Simulation summary

| formula | symmetry | case | method | polar optical phonon scattering rate of holes in the pure crystal at 300 K [per ps] | p-type Seebeck coefficient S (10¹⁹ cm⁻³, 300 K, AMSET) [uV/K] |
|---|---|---|---|---|---|
| monoclinic AgAuSb2Te2 | Cc | temperature: 300, bands: hse06, carriers: holes, doping: 19 | AMSET without the carriers' screening of phonons (r2SCAN's bands fitted to HSE06's, with spin-orbit coupling) | 6.9 | 318 |
| tetragonal AlInP2 | I-42d | temperature: 300, bands: hse06, carriers: holes, doping: 19 | AMSET without the carriers' screening of phonons (r2SCAN's bands fitted to HSE06's, with spin-orbit coupling) | 23.3 | 322 |